DFT results

tetragonal Al3Ru2 (I4/mmm), tin diffusing by the vacancy mechanism, on Al's site, paired with a vacancy of Al | PBEsol on r2SCAN geometries (remark: the same calculation in r2SCAN missed its lab check; an upper bound) | activation energy for diffusion with a frozen-in vacancy concentration: 1.10 eV